Calculated properties

hybrid DFT (HSE06) run on HfZrO4 (Pc), Ta on Hf's site next to interstitial H, an ordered alloy, in its lowest form at each charge (remark: the supercell may bias an open shell's anisotropy; not checked against measurements) finished: CTL (-1/-2) referenced to the valence band edge, cell volume changed hydrostatically by -1.5% = 4.982 eV, CTL (-1/-2) referenced to the valence band edge, cell volume changed hydrostatically by +1.5% = 4.888 eV, CTL (-1/-2) referenced to the valence band edge, -2% in-plane biaxial strain on (001) = 5.067 eV, thermodynamic transition level ε(-1/-2) relative to the valence band maximum, uniaxial stress along [100] giving -1% strain = 4.932 eV, thermodynamic transition level ε(-1/-2) relative to the valence band maximum, uniaxial stress along [100] giving +1% strain = 4.925 eV
ωB97X-D3(BJ) run on TaH2(CH3)Cl2 + H2 → TaH3Cl2 + CH4 protolysis transition state in the gas phase, singlet reaction channel finished: imag. freq. (abs. value) = 996 cm^-1, length of the additional Ta-H bond between the two reactants = 1.86 Å, Ta-H MBO (additional reactant–reactant bond) = 0.33, sum of Hirshfeld charges on the atoms of the first reactant = -0.03 e
HSE06 on r²SCAN geometries run on amorphous mixed oxide of indium, gallium and zinc in the atomic proportions 5:1:6, H atom (of a hydroxyl; nearest O at 0.976 and 2.04 Å; its O has Zn at 1.94 Å (which has 4 O), In at 2.14 Å (5 O)) at interstitial H (charge -1; as a hydroxyl; nearest metals Zn at 2.3 Å, In at 2.5 Å, Ga at 2.8 Å, In at 3.0 Å and Zn at 3.2 Å) (remark: such values missed their lab check, which had only other elements; a learned potential made the glass; it may ionize in a larger cell; metals trap two of the electrons, and in HSE06 such forms are almost never as stable as charge +1; includes a lasting rearrangement of the glass) finished: ²H C_Q = 0.265 MHz, quadrupole asymmetry parameter η = 0.08
PBEsol ΔSCF on r²SCAN+rVV10 geometries run on Ru(0001)-(1×1)-H with H in all fcc hollows, C atom (in a molecule with no bond to the surface; bonded to H, 2 C and Ru; one of 8 alike) of intact adsorbed Ru(EtCp)2, adsorption density 0.99 nm⁻² (remark: its lab check passed, but had no case like this; the hole is probably overscreened in this small cell) finished: C 1s binding energy (referenced to the Fermi level, calibrated to one measured line) = 284.42 eV
hybrid DFT (HSE06) run on monoclinic ZrO2 (P21/c), Ga on Zr's site next to Nb on Zr's site, charge +1, spin 1/2, about C1 symmetry, nucleus: Zr with 7 O at 2.04 to 2.31 Å, 2.31 Å from the atom with the most spin (remark: a lower, rearranged state exists) finished: ⁹¹Zr quadrupole coupling constant C_Q = -31.0 MHz, η = 0.82, Voronoi atomic spin population ρ = -0.010 electrons, net s-electron spin within the atom's projector augmented-wave sphere = -0.002 electrons, atomic p spin population ρ_p (PAW sphere) = -0.001 electrons, d-orbital spin population in the atom's PAW sphere = -0.007 electrons
CCSD(T)//ωB97X-D3(BJ) run on gas-phase dissociative ionization e⁻ + SnCl3(OEt) → SnCl2(OEt) + Cl⁺ + 2 e⁻ (remark: not checked against measurements) finished: reaction threshold energy from thermochemistry at 0 K = 16.54 eV
binary-encounter-Bethe (BEB) theory on G0W0 levels//ωB97X-D3(BJ) run on gaseous Ti(CH2tBu)Cl3, name: trichloro(neopentyl)titanium (remark: not checked against measurements) finished: 100 eV total electron ionisation (EI) cross-section = 27.1 Å², 200 eV total electron ionisation (EI) cross-section = 21.2 Å², 500 eV total electron ionisation (EI) cross-section = 12.3 Å², 1000 eV total electron ionisation (EI) cross-section = 7.44 Å²
ωB97M-V/C-PCM//B3LYP-D4 run on aqueous reaction Si(NH2)3-NH2 + OH⁻ (Si–N scission, SiN_x cluster model), 4 additional explicit water molecules, 1 M etchant, associative mechanism (remark: this method missed its lab check; in ωB97M-V/SMD it lies below a neighboring minimum, so is no barrier from that side) finished: ΔG‡(TS2, H transfer) measured from the separated reactants at 25 °C = 46.3 kJ mol⁻¹
G0W0@ωB97X-D3(BJ)//ωB97X-D3(BJ) run on gaseous In(C5Me5)Me, name: methyl(pentamethylcyclopentadienyl)indium (remark: not checked against measurements) finished: binding energy of occupied level 1, counted from the highest, with levels of like energy grouped = 6.1 eV, binding energy of occupied level 2, counted from the highest, with levels of like energy grouped = 7.5 eV, binding energy of occupied level 3, counted from the highest, with levels of like energy grouped = 8.1 eV, binding energy of occupied level 4, counted from the highest, with levels of like energy grouped = 9.5 eV, binding energy of occupied level 5, counted from the highest, with levels of like energy grouped = 10.4 eV, binding energy of occupied level 6, counted from the highest, with levels of like energy grouped = 11.4 eV
DFT (r2SCAN) run on initially bare amorphous InGaZnO4, then with 1.7 HBr per nm² added, recoil ejection of Br from the surface, Br atom 0.52 Å below the topmost atom, with 1 Br-Ga bond to the surface, recoil along the outward surface normal, 1.16 nm² cell, 0 K (remark: not checked against measurements; a learned potential made the glass) finished: frozen-geometry removal energy E_rem of neutral Br = 3.95 eV
r²SCAN+rVV10 run on SiMe2(NMe2)2 adsorbed on fluorinated bixbyite In2O3(111), with 3.4 bridging F per nm², molecular adsorption, coverage 0.56 nm⁻² (remark: a bond of the surface opens) finished: shortest bond length between an N atom of the adsorbate and an In atom of the surface = 2.54 Å, maximum change in Si–N bond length upon adsorption = 0.079 Å, maximum change in C–N bond length upon adsorption = 0.044 Å, maximum change in C–H bond length upon adsorption = -0.012 Å
DFT (r2SCAN) run on an O vacancy near the interface of amorphous La2O3 on amorphous HfO2, 5.4 Å into the amorphous HfO2 from interface 1, at a site bonded to 3 Hf (remark: one site in one model; a metastable level in HSE06; the glass itself may hold the carrier; the carrier is trapped on other atoms nearby; the same calculation in HSE06 missed its lab check) finished: thermodynamic transition level ε(0/-1) relative to the valence band maximum of amorphous La2O3 = 3.72 eV, thermodynamic transition level ε(-1/-2) relative to the valence band maximum of amorphous La2O3 = 3.16 eV
r²SCAN+rVV10//rev-vdW-DF2 run on the reaction RuCl4* → RuCl3* + Cl* on Ru/Si-terminated CsCl-type RuSi(110) precovered with 14.4 Si per nm², 0.97 nm² cell (remark: the same calculation in rev-vdW-DF2 missed its lab check on clean surfaces' barriers; the surface itself rearranges; the layer rearranges into a higher form than its reference, and a lower one may exist; an adsorbed state may be short-lived; no saddle was found on the path; may be bound too weakly, as this method favours another spin; further bonds break past the saddle) finished: maximum of the proposed path's energy profile (separately adsorbed products set to zero) = 4.57 eV
r²SCAN ΔSCF on r²SCAN+rVV10 geometries run on hydroxylated monoclinic HfO2(-111), with 2.3 terminal OH, 2.3 bridging OH and 2.3 H2O per nm², C atom (in C4H10AlO; bonded to H, O and 2 C) of the adsorbed product of the step O-H* + AlMe2(OiPr) → O-AlMe(OiPr)* + CH4, coverage 0.76 per nm² (remark: not checked against measurements; the product may have lower forms) finished: C 1s XPS chemical shift vs. C bonded to H, O and 2 C in gaseous dimethylaluminium isopropoxide = -0.47 eV, initial-state part of the C 1s shift (relative to C bonded to H, O and 2 C in gaseous AlMe2(OiPr)) = 0.74 eV, final-state (screening) contribution to the C 1s core-level binding-energy shift relative to C bonded to H, O and 2 C in gaseous AlMe2(OiPr) = -1.21 eV
harmonic transition-state theory on r²SCAN+rVV10//rev-vdW-DF2 run on the reaction cyclo[C(CH3)(SiI2)CHCHCHCH]* → cyclo[C(CH3)(SiI)CHCHCHCH]* + I* on Si-terminated ZrSi2(021) (axes c < a < b) (remark: the same calculation in rev-vdW-DF2 missed its lab check on barriers; the saddle has no imaginary mode on a rigid slab; the barrier may be too low, as DFT didn't follow the whole path) finished: log10 of the forward rate constant in s⁻¹ at 200 °C = 9.2, log10 of the forward rate constant in s⁻¹ at 300 °C = 9.8, log10 of the forward rate constant in s⁻¹ at 400 °C = 10.2, log10 of the reverse rate coefficient in s⁻¹ per surface site at 300 °C, for unit coverages of the reacting species = -0.9
rev-vdW-DF2//r²SCAN+rVV10 run on fluorine-terminated (0001) surface of α-quartz SiO2 (9.7 F atoms per nm²), etch step (*O)SiF3 + *Si-F → *O-*Si + SiF4(g) (SiF4 leaving, with a neighbour's F; once the site has reacted with 1 HF), 1.44 nm² surface cell (remark: r2SCAN+rVV10 missed its lab check on desorption) finished: reaction energy to separated products = 2.45 eV
optB86b-vdW on r²SCAN geometries run on Ta2N (P-31m), Ca migration by the vacancy mechanism, on Ta's site, paired with a vacancy of Ta, rich limits set by the pure elements or spontaneous vacancies, ignoring other compounds (remark: the same calculation in r2SCAN missed its lab check; diffusion in real samples may be far faster) finished: activation energy for diffusion including vacancy formation in the tantalum-rich limit = 6.22 eV, activation energy for diffusion including vacancy formation in the nitrogen-rich limit = 4.68 eV
r²SCAN+rVV10 run on short-circuited capacitor of tetragonal P4mm PbZr0.5Ti0.5O3(001) with Rh-terminated RhAl(001) electrodes, 17 cation planes thick, ending in (Zr,Ti)O2, ordered alloy, CsCl-type RhAl strained to fit the film, abrupt single-domain model (remark: not checked against measurements) finished: min. principal electrode strain for lattice matching to the film (tensile > 0) = -5.2 %, first principal strain ε_1 of the electrode lattice-matched to the film (tension positive) = -5.2 %
r²SCAN with a full core hole run on amorphous Ga-Zn-O with Ga:Zn = 1:1, O atom (neighbours Ga at 1.85 Å (which has 4 O), Ga at 1.88 Å (5 O), Zn at 1.95 Å (4 O)), quenched sample no. 1, free of defects, convolved with a 1 eV broadening function, energies calibrated on the observed peak of ZnO (remark: such values missed their lab check; a learned potential made the glass) finished: X-ray absorption onset E_onset at the O K edge (0.25 Mb criterion) = 532.79 eV, centroid energy of the O K-edge absorption spectrum between 528 and 548 eV = 538.98 eV, O K-edge XANES peak energy (peak 1 of 3) = 534.5 eV, hν at the 2nd of 3 O K-edge absorption maxima = 537.7 eV, oxygen K-edge NEXAFS peak position (3rd peak out of 3) = 540.0 eV
r²SCAN+rVV10 run on cluster of 6 Pd atoms on Ir(111), no chemical reaction with the support (remark: this method missed its lab check; a larger cell may hold a lower, longer shape) finished: ΔE(upright or heaped − flat-lying) = 1.19 eV
hybrid DFT (HSE06) run on H_i near the HfO2/GaN(0001) interface, 0.1 Å into the GaN from interface 2, the N face, (000-1), of GaN against HfO2, bonded to 1 N at charge +1, bonded to 3 Hf at charge -1, Fermi level at the VBM of GaN, against H2 molecules (remark: one site in one model; the H stays a proton, with its electrons on the stack's own atoms; not checked against measurements) finished: formation energy for a defect charge of 0 = 1.15 eV
r²SCAN ΔSCF on r²SCAN+rVV10 geometries run on clean Cu2O(111), O atom (bonded to C; accepting an H bond from O) of intact adsorbed hexafluoroacetylacetone (enol), adsorption density 0.81 nm⁻² (remark: its lab check passed, but had no case like this; another termination may be more stable; the surface is metastable, as it has a lower form; includes a rearrangement of the slab; at best metastable, as a reacted form is lower) finished: initial-state part of BE(O 1s) − BE(substrate O 1s) = -0.68 eV
DFT (r2SCAN) run on interstitial hydrogen near the interface between HfSiO4 and Si(001), 0.1 Å into the amorphous HfSiO4 from interface 2, the lower (001) face of Si against HfSiO4, bonded to 2 Si at charge +1, bonded to 1 Si at charge -1 (remark: one site in one model; the same calculation in HSE06 missed its lab check) finished: (+1/-1) charge transition level above the Si VBM = 0.47 eV
hybrid DFT (HSE06) run on C (Fd-3m), Be on C's site next to N on C's site, charge +1, spin 1, about C3v symmetry, nucleus: N with 3 C at 1.51 Å and 1 Be at 1.59 Å, part of the defect, 2.75 Å from the atom with the most spin finished: ¹⁴N A-tensor eigenvalue of smallest magnitude = -1.31 MHz, ¹⁴N principal hyperfine coupling constant (middle by magnitude) = -1.31 MHz, principal ¹⁴N hyperfine coupling constant of largest magnitude = -1.61 MHz, core polarisation term of the ¹⁴N isotropic HFCC = -0.19 MHz